{"formula": "HfTi₂VO₈", "sg": "P4̄m2", "case": "+2.4% (001) biaxial strain", "xc": "DFT (PBEsol)", "near-Fermi-level density of states (DOS, window half-width ≈ 0.4 eV) [states/eV per atom]": 0.279, "spin polarization ratio near the Fermi energy [%]": 76.96, "highest spin moment of any atom [Bohr magnetons]": 0.835, "mean biaxial stress (tension positive) [GPa]": 7.074}
{"formula": "Ta₅MoN₆", "sg": "P6̄m2", "case": "+1.2% (0001) biaxial strain", "xc": "r2SCAN meta-GGA", "near-Fermi-level density of states (DOS, window half-width ≈ 0.4 eV) [states/eV per atom]": 0.161, "E_strained − E_unstrained [meV/atom]": 7.604, "mean biaxial stress (tension positive) [GPa]": 9.250}
{"formula": "Al₆N₅P", "sg": "P3m1", "xc": "r2SCAN meta-GGA", "near-Fermi-level density of states (DOS, window half-width ≈ 0.4 eV) [states/eV per atom]": 0.046}
{"formula": "HfNbSi₂C₄", "sg": "P3m1", "case": "under uniaxial strain of +1.5% in the [0001] direction, other dimensions fixed", "xc": "optB88-vdW", "near-Fermi-level density of states (DOS, window half-width ≈ 0.4 eV) [states/eV per atom]": 0.277, "E_strained − E_unstrained [meV/atom]": 2.849, "uniaxial stress (tension positive) [GPa]": 4.594}
{"formula": "Hf₃Ti₂NbN₆", "sg": "Amm2", "case": "sheared by +1.12% between the [001] and [010] axes", "xc": "DFT (PBE)", "near-Fermi-level density of states (DOS, window half-width ≈ 0.4 eV) [states/eV per atom]": 0.353, "E_strained − E_unstrained [meV/atom]": 0.767, "τ [GPa]": 2.006}
{"formula": "Pt3Ni4Ge3Si", "sg": "P3m1", "xc": "DFT (PBEsol)", "near-Fermi-level density of states (DOS, window half-width ≈ 0.4 eV) [states/eV per atom]": 0.443}
{"formula": "Ga₇PSb₆", "sg": "R3m", "xc": "PW91", "near-Fermi-level density of states (DOS, window half-width ≈ 0.4 eV) [states/eV per atom]": 0.042}
{"formula": "La₃FeAl₂O₉", "sg": "P4/mmm", "xc": "vdW-DF", "near-Fermi-level density of states (DOS, window half-width ≈ 0.4 eV) [states/eV per atom]": 0.185, "spin polarization ratio near the Fermi energy [%]": -60.50}
{"formula": "TiNb₃Ru₈", "sg": "P4̄m2", "xc": "PW91", "near-Fermi-level density of states (DOS, window half-width ≈ 0.4 eV) [states/eV per atom]": 1.216}
{"formula": "Al₃B₅As₈", "sg": "Pm", "case": "P = 1.5 GPa", "xc": "PBE+D3(BJ)", "near-Fermi-level density of states (DOS, window half-width ≈ 0.4 eV) [states/eV per atom]": 0.230}
{"formula": "TiW₂MoS₈", "sg": "P3m1", "case": "-1.5% uniaxial deformation along [112̄0]", "xc": "optB88-vdW", "remark": "doubtful: the average over energy may be far from the value at the Fermi level itself, and can even change the other way", "near-Fermi-level density of states (DOS, window half-width ≈ 0.4 eV) [states/eV per atom]": 0.137}
{"formula": "Mn5CdS", "sg": "P4/mmm", "case": "on the lattice of Mn5CdSe", "xc": "DFT-LDA", "near-Fermi-level density of states (DOS, window half-width ≈ 0.4 eV) [states/eV per atom]": 0.843, "highest spin moment of any atom [Bohr magnetons]": 3.866}
{"formula": "hexagonal Ta5Si3", "sg": "P63/mcm", "case": "+1% biaxial strain in the (0001) plane", "xc": "DFT (PBEsol)", "near-Fermi-level density of states (DOS, window half-width ≈ 0.4 eV) [states/eV per atom]": 0.648}
{"formula": "ordered Si₀.₅Ge₀.₂₅Sn₀.₂₅", "sg": "Cm", "case": "sheared by +5.4% between the [010] and [100] axes", "xc": "DFT (PBEsol)", "near-Fermi-level density of states (DOS, window half-width ≈ 0.4 eV) [states/eV per atom]": 0.128, "E_strained − E_unstrained [meV/atom]": 7.158, "τ [GPa]": 1.808}
{"formula": "LiMn₂O₄", "sg": "Imma", "xc": "DFT (PBEsol)", "remark": "not the ground state", "near-Fermi-level density of states (DOS, window half-width ≈ 0.4 eV) [states/eV per atom]": 0.444, "spin polarization ratio near the Fermi energy [%]": 48.38, "highest spin moment of any atom [Bohr magnetons]": 2.782}
{"formula": "ordered Ta₀.₅Nb₀.₅N", "sg": "Cm", "xc": "DFT (PBEsol)", "near-Fermi-level density of states (DOS, window half-width ≈ 0.4 eV) [states/eV per atom]": 0.545}
{"formula": "GeYGa₃Te₇", "sg": "P3m1", "xc": "rev-vdW-DF2", "near-Fermi-level density of states (DOS, window half-width ≈ 0.4 eV) [states/eV per atom]": 0.379}
{"formula": "ThGa", "sg": "Pnma", "case": "under uniaxial strain of +1.5% in the [001] direction, other dimensions fixed", "xc": "r2SCAN meta-GGA", "near-Fermi-level density of states (DOS, window half-width ≈ 0.4 eV) [states/eV per atom]": 0.832, "E_strained − E_unstrained [meV/atom]": 2.615, "uniaxial stress (tension positive) [GPa]": 2.146}
{"formula": "CoPt3Ni4Si8", "sg": "Cm", "xc": "r2SCAN+rVV10", "near-Fermi-level density of states (DOS, window half-width ≈ 0.4 eV) [states/eV per atom]": 0.269}
{"formula": "IrCu₃Al₈", "sg": "C222", "case": "-1.5% (010) biaxial strain", "xc": "r2SCAN meta-GGA", "near-Fermi-level density of states (DOS, window half-width ≈ 0.4 eV) [states/eV per atom]": 0.333, "mean biaxial stress (tension positive) [GPa]": -3.769}
{"formula": "ZrCo₆Ge₃Si₃", "sg": "P6̄m2", "case": "+0.8% uniaxial deformation along [11̄00]", "xc": "AM05", "near-Fermi-level density of states (DOS, window half-width ≈ 0.4 eV) [states/eV per atom]": 0.702}
{"formula": "Ti₃VO₈", "sg": "P4̄m2", "case": "under uniaxial strain of +3% in the [001] direction, other dimensions fixed", "xc": "DFT (PBE)", "remark": "doubtful: the average over energy may be far from the value at the Fermi level itself, and can even change the other way", "near-Fermi-level density of states (DOS, window half-width ≈ 0.4 eV) [states/eV per atom]": 0.242, "spin polarization ratio near the Fermi energy [%]": 91.43}
{"formula": "Al₃Ti₂N₃O₄", "sg": "I4̄m2", "case": "P = 8 GPa", "xc": "DFT (PBE)", "near-Fermi-level density of states (DOS, window half-width ≈ 0.4 eV) [states/eV per atom]": 0.343}
{"formula": "SbBN₂", "sg": "Amm2", "xc": "rVV10", "near-Fermi-level density of states (DOS, window half-width ≈ 0.4 eV) [states/eV per atom]": 0.401}